Computed values

ordered Cs0.5K0.5CaSb [Pmmm, no. 47] by PET-MAD-S 1.6 (machine-learned potential) -> bulk modulus B0 20 GPa
ZrMoSe4 [P-6m2, no. 187] by GFN1-xTB (tight binding) (remark: doubtful: it relaxed to a cell whose proportions differ from the given one's by over 8%) -> bulk modulus B0 46 GPa
Re [Fm-3m] by DFT (LDA) -> bulk modulus B0 404 GPa [experiment: Re (P63/mmc): bulk modulus 372 GPa (298 K, isothermal)]
NbSi3C4 [P-4m2] by GFN1-xTB (tight binding) -> bulk modulus B0 170 GPa